Computed values

* W<sub>2</sub>CoPt [Pmm2, #25]: PBEsol Poisson's ratio ν<sub>H</sub> in the Hill approximation 0.282, longitudinal wave velocity of the polycrystalline aggregate 5.352 km s⁻¹, transverse wave speed c<sub>T</sub> in a polycrystalline solid 2.947 km s⁻¹, elastic Debye temperature θ<sub>D</sub> 405.8 K
* MnGaSi [I4/mmm], -1% biaxial strain in the (001) plane: HISS calculated E<sub>gap</sub> 0.00 eV